Simulation summary

With r²SCAN, we obtain for H-decorated C_Si near the interface of SiO2 on 4H-SiC(11-20) (2.3 Å deep in the 4H-SiC, measured from interface 1) (remark: one site in one model; not checked against measurements) a binding energy (positive if bound) relative to interstitial H 6.8 Å into the 4H-SiC (Fermi level at mid-gap of 4H-SiC) of 2.02 eV and a binding energy (positive if bound) relative to interstitial H 6.8 Å into the 4H-SiC (Fermi level at the CBM of 4H-SiC) of 1.16 eV.